[r²SCAN+rVV10] UO2(SO4) (uranyl sulfate) (space group C2/m, No. 12), (001) facet: specific surface energy = 0.1 J/m2
[r2SCAN meta-GGA] Zr15MoO6N18 (space group R3), (11-20) surface: specific surface energy = 1.6 J/m2
[r2SCAN meta-GGA] (100)-oriented AgAsNa4Se surface (space group Imma, No. 74): specific surface energy = 0.4 J/m2
[r2SCAN meta-GGA] Sc2HfN3 (space group P4/nmm), (110) surface: specific surface energy = 1.5 J/m2
[r²SCAN+rVV10] (105)-oriented O10P2Zn5 surface (space group I-42d, No. 122) (remark: may be polar): specific surface energy = 1.1 J/m2
[r2SCAN meta-GGA] (10-11)-oriented Bi2Ca2O7 surface (space group P3121, No. 152) (remark: may be polar): specific surface energy = 1.0 J/m2
[r²SCAN+rVV10] (210)-oriented BBiHf3O16Si3 surface (space group P-4m2, No. 115) (remark: may be polar): specific surface energy = 1.6 J/m2
[r2SCAN meta-GGA] Ta2C (space group P63mc), (10-10) surface: specific surface energy = 2.9 J/m2